DFT results

According to DFT (PBEsol), an Ir-for-Bi substitution in bismuth(V) fluoride (space group I4/m, tetragonal) (1 of 4 replaced) (remark: doubtful: the moment doesn't fit the electron count, so bands are partly filled on this k-mesh) has a net magnetic moment of the simulation cell (spin only) of 2.659 μ_B and a largest single-site spin moment (m_max) of 1.373 μ_B.
At the DFT-LDA level, a neutral Al vacancy (site 1 of 2) in Ga2AlN3 (space group P3m1, trigonal) (simulation box of 36 atoms) shows a net magnetic moment of the simulation cell (spin only) of 2.907 μ_B and a largest single-site spin moment (m_max) of 0.247 μ_B.